We ran r²SCAN on a Si dangling bond (backed by three O) with added H near the interface of SiO2 on Si(001) under 1.5% biaxial compression (3.3 angstroms inside the SiO2 (amorphous) from interface 2) (remark: one site in one model; a lower structure may be missing; the same calculation in HSE06 missed its lab check) and found that its binding energy of H relative to an interstitial H 5.6 Å into the amorphous SiO2, EF at the valence-band maximum of Si (positive = bound) is 2.79 eV, its binding energy of H referenced to interstitial H (5.6 Å into the amorphous SiO2), Fermi energy at mid-gap of Si, positive = bound is 3.08 eV and its energy gained by binding H, relative to interstitial H 5.6 Å into a-SiO2, for EF at the Si conduction-band edge is 3.37 eV.